{"formula": "Au₂O₅Ru", "sg": "I4mm", "xc": "vdW-DF-cx", "density of states N(E) averaged over approximately E_F ± 0.4 eV [states/eV per atom]": 0.316}
{"formula": "La₃N₂S", "sg": "P3̄m1", "case": "neutral nitrogen vacancy, supercell size: 24 atoms", "xc": "PBEsol", "density of states N(E) averaged over approximately E_F ± 0.4 eV [states/eV per atom]": 0.428}
{"formula": "FeGa", "sg": "R3̄m", "case": "gallium-site silicon (site 1 of 3), on 1 of 13 sublattice sites", "xc": "PBEsol", "density of states N(E) averaged over approximately E_F ± 0.4 eV [states/eV per atom]": 0.776, "spin polarization near the Fermi level [%]": -30.52, "M_tot per cell [μ_B]": 21.83, "maximum local spin moment [μ_B]": 1.977}
{"formula": "Ir₄NbTa", "sg": "P1", "xc": "r2SCAN", "density of states N(E) averaged over approximately E_F ± 0.4 eV [states/eV per atom]": 0.604, "energy relative to the composition-weighted average of TaIr₂ and NbIr₂ in their C2/m forms [meV atom⁻¹]": 0.339}